Computed values

cubic Ni6Y2B [Fm-3m]
functional: SevenNet-l3i5 (machine-learned potential)
remark: doubtful: the cell is unstable against strain in DFT
Voigt–Reuss–Hill shear modulus: 29.80 GPa
Young's modulus (Voigt–Reuss–Hill average): 83.45 GPa
elastic constant C11: 189.6 GPa
elastic constant C12: 114.0 GPa
elastic constant C44: 25.40 GPa
ν (Hill average): 0.400

orthorhombic InCdRh [Imma]
functional: MACE-MPA-0 (machine-learned potential)
Voigt–Reuss–Hill shear modulus: 41.30 GPa
Young's modulus (Voigt–Reuss–Hill average): 105.2 GPa
maximum zone-centre phonon frequency ω_max of the modelled cell: 208.5 cm-1
E_mix (ref. RhIn2 and RhCd2, both I4/mcm): -27.69 meV per atom
ν (Hill average): 0.274
polycrystalline longitudinal sound velocity: 3.971 km/s

La3ZnCd2 [P4/mmm]
functional: PET-MAD-S 1.6 (machine-learned potential)
Voigt–Reuss–Hill shear modulus: 9.99 GPa
Young's modulus (Voigt–Reuss–Hill average): 27.93 GPa
elastic constant C11: 48.53 GPa
elastic constant C12: 42.23 GPa
elastic constant C13: 44.08 GPa
elastic constant C33: 50.97 GPa

tetragonal K2RbCsOI2 [I4mm]
functional: SevenNet-l3i5 (machine-learned potential)
Voigt–Reuss–Hill shear modulus: 3.63 GPa
Young's modulus (Voigt–Reuss–Hill average): 9.92 GPa
elastic constant C11: 23.64 GPa
elastic constant C12: 11.12 GPa
elastic constant C13: 5.93 GPa
elastic constant C33: 19.66 GPa

tetragonal In4CuNi [P4/mmm]
functional: SevenNet-0 (machine-learned potential)
Voigt–Reuss–Hill shear modulus: 17.88 GPa
Young's modulus (Voigt–Reuss–Hill average): 49.50 GPa
elastic constant C11: 92.01 GPa
elastic constant C12: 61.69 GPa
elastic constant C13: 59.26 GPa
elastic constant C33: 95.94 GPa

orthorhombic CuTi2B2 [Cmmm]
functional: PET-OMAD-S (machine-learned potential)
Voigt–Reuss–Hill shear modulus: 122.7 GPa
Young's modulus (Voigt–Reuss–Hill average): 298.9 GPa
ν (Hill average): 0.218
polycrystalline longitudinal sound velocity: 7.742 km/s
transverse elastic wave velocity in the polycrystal: 4.649 km/s
θD from the mean sound velocity: 697.3 K

orthorhombic Ti6Ta3ZrHf2 [Cmmm]
functional: PET-OMat-S (machine-learned potential)
Voigt–Reuss–Hill shear modulus: 33.16 GPa
Young's modulus (Voigt–Reuss–Hill average): 90.30 GPa
ν (Hill average): 0.362
polycrystalline longitudinal sound velocity: 4.040 km/s
transverse elastic wave velocity in the polycrystal: 1.880 km/s
θD from the mean sound velocity: 236.8 K

tetragonal ordered WGe0.2Si0.8 [P4/mmm]
functional: PET-MAD-S 1.6 (machine-learned potential)
Voigt–Reuss–Hill shear modulus: 78.82 GPa
Young's modulus (Voigt–Reuss–Hill average): 212.5 GPa
elastic constant C11: 279.8 GPa
elastic constant C12: 198.1 GPa
elastic constant C13: 215.8 GPa
elastic constant C33: 275.5 GPa